Calculated properties

[r2SCAN+SOC] Bi₄ZnMgCa₂ (C2), Au_{Zn} defect, 1 in every 4 substituted (remark: doubtful: it includes the strain energy of another functional's geometry): substitution energy E_sub = -0.59 eV
[HSE06 hybrid DFT] Fr4ClBr3 (Pm-3m), S substituting for Br, 1 in 12 (remark: doubtful): largest local magnetic moment (spin contribution) = 0.901 Bohr magnetons
[HSE06 hybrid DFT] Al₃Au₈La₃ (P-1), neutral V_{Au} defect (site 3 of 4), 28-atom host supercell, chemical potentials taken from the elemental phases (remark: doubtful: it includes the strain energy of another functional's geometry): defect formation energy = 1.68 eV
[HSE06+D3(BJ)] AlBN2 (Imm2), Zn substituting for B (site 1 of 3), 25% Zn (remark: doubtful): calculated largest gap near EF = 1.809 eV, net magnetic moment of the simulation cell (spin only) = 0.120 Bohr magnetons, largest local magnetic moment (spin contribution) = 0.080 Bohr magnetons
[r2SCAN+SOC] K3Pt2O4 (Cmcm), neutral Pt vacancy (site 2 of 2), 36-atom cell (remark: doubtful: the average over energy may be far from the value at the Fermi level itself, and can even change the other way): near-Fermi-level density of states (DOS, window half-width ≈ 0.4 eV) = 0.491 states/eV per atom
[HSE06 hybrid DFT] InSbSe₃, Ti_{In} defect in a sheet, 1 in every 4 substituted: calculated largest gap near EF = 0.904 eV, calculated energy separation between the highest filled and lowest empty states = 0.904 eV, net magnetic moment of the simulation cell (spin only) = 1 Bohr magnetons, largest local magnetic moment (spin contribution) = 0.898 Bohr magnetons
[r2SCAN meta-GGA] CaAg2Ga2 (P4/nmm), neutral N interstitial, 30-atom cell: near-Fermi-level density of states (DOS, window half-width ≈ 0.4 eV) = 0.372 states/eV per atom
[HSE06 hybrid DFT] SnCu₃Pt₄ (I4/mmm), (100)-oriented surface, thickness t = 10.0 Å (remark: doubtful: it includes the strain energy of another functional's geometry): γ_surf = 1.68 J m⁻²